DFT results

r²SCAN gives orthorhombic MnFePt$_2$Ni$_4$ (Pmm2) (+1.6% biaxial strain in the (001) plane) a density of states N(E) averaged over approximately E$_F$ ± 0.2 eV of 0.483 states/eV per atom, a spin polarization P close to the Fermi level of -39.72 % and a maximum spin magnetic moment on a single atom of 3.739 μB.
LAK predicts that monoclinic Ni$_3$AgSn$_2$Sb (Cm) (at 4 GPa) has a density of states N(E) averaged over approximately E$_F$ ± 0.2 eV of 0.381 states/eV per atom.
r²SCAN gives MnP-type PdGe (Pnma) (-3.6% biaxial strain in the (001) plane) a density of states N(E) averaged over approximately E$_F$ ± 0.2 eV of 0.297 states/eV per atom, an energy relative to the unstrained structure of 26.87 meV atom⁻¹ and a mean biaxial stress (tension positive) of -7.255 GPa.
HSE gives YFe2GeP (I4mm) (+2.4% uniaxial strain along [110]) a density of states N(E) averaged over approximately E$_F$ ± 0.2 eV of 0.320 states/eV per atom.
r²SCAN predicts that Nb2Mo5 (C2/m) has a density of states N(E) averaged over approximately E$_F$ ± 0.2 eV of 0.493 states/eV per atom.
DFT-LDA gives Mg3SiO (Imma) a density of states N(E) averaged over approximately E$_F$ ± 0.2 eV of 0.086 states/eV per atom.
vdW-DF3-opt1 gives Y4BiS3 (I4/mmm) a density of states N(E) averaged over approximately E$_F$ ± 0.2 eV of 0.430 states/eV per atom.
AM05 gives hexagonal tantalum(IV) carbide (P$\bar{6}$2m) a density of states N(E) averaged over approximately E$_F$ ± 0.2 eV of 0.571 states/eV per atom.
rSCAN gives rhombohedral AuVTe$_2$ (R$\bar{3}$m) (at 15 GPa) a density of states N(E) averaged over approximately E$_F$ ± 0.2 eV of 0.397 states/eV per atom.
DFT-LDA predicts that Zr3Rh2Cu (P4/mmm) has a density of states N(E) averaged over approximately E$_F$ ± 0.2 eV of 0.818 states/eV per atom.
mBEEF gives hexagonal Sr$_3$PtIn$_3$Sn$_2$ (P$\bar{6}$2m) (-0.5% uniaxial strain along [0001]) a density of states N(E) averaged over approximately E$_F$ ± 0.2 eV of 0.369 states/eV per atom.
GGA-PBEsol gives hexagonal V$_6$NiBi$_2$ (P$\bar{6}$2m) a density of states N(E) averaged over approximately E$_F$ ± 0.2 eV of 1.153 states/eV per atom, an isotropic shear modulus μ (Hill approximation) of 41.63 GPa, an aggregate Young's modulus Y (VRH) of 113.5 GPa, an elastic stiffness constant C$_{11}$ of 198.8 GPa, an elastic stiffness constant C$_{12}$ of 124.2 GPa and an elastic stiffness constant C$_{13}$ of 106.0 GPa.